orthorhombic BeCd₃Se₂Te₂ (space group #35)
functional: DFT (PBEsol)
orientationally averaged effective hole mass (harmonic average): 0.548 m_e
isotropic shear modulus μ (Hill approximation): 18.90 GPa
Hill Young's modulus EH: 50.41 GPa
Poisson's ratio (Voigt–Reuss–Hill average): 0.334
longitudinal sound velocity vl (polycrystalline): 3.649 km/s